Crystal; System; Method; Remark; Shortest Fe-Fe distance in the cluster [Å]; min. distance to a surface nitrogen atom [Å]; Q_Bader of the cluster [e]; Hirshfeld net spin population N↑ − N↓ of the cluster [μB]; Cluster–substrate binding energy excluding the relaxation of the detached cluster (positive = bound) [eV]
Fe 6-atom cluster supported on TiN(111) with a complete NH layer occupying the next layer of N sites; energetically preferred 3D or upright adsorption geometry; r2SCAN+rVV10; an idealized termination; 2.30; 2.07; 1.54; 19.5; 4.14